Crystal & Symmetry & Functional & Result \\
\hline
Sc$_{2}$OsSi & Fm-3m & r2SCAN+rVV10 & density 7.67 g/cm³; energy above competing phases 207 meV/atom; cohesive energy 5.96 eV/atom; states at Fermi level 0.28 per eV per atom \\
Ga$_{2}$SnTe & I-42d & DFT (r2SCAN) & density 5.35 g/cm³; energy above competing phases 36 meV/atom; cohesive energy 2.99 eV/atom \\
B19 WIr & Pmma & DFT (PBEsol) & density 21.22 g/cm³; energy above competing phases -42 meV/atom; states at Fermi level 0.60 per eV per atom \\
Ho$_{3}$ScO$_{6}$ & R-3 & hybrid DFT (HSE06) & density 7.63 g/cm³; energy above competing phases -7 meV/atom \\